First-principles data

Q: What does HSE06@PBE give for TaLaSn2O6 [C2/m, No. 12]?
A: The calculated smallest direct gap is 3.018 eV.

Task: estimate the hybrid DFT (HSE06) result for TiSi2O6 [C222, No. 21].
Answer: calculated smallest direct gap 6.087 eV